Calculated properties

We ran r2SCAN meta-GGA on Co4NiCu3 (space group P2) and found that its theoretical energy band gap is 0.00 eV.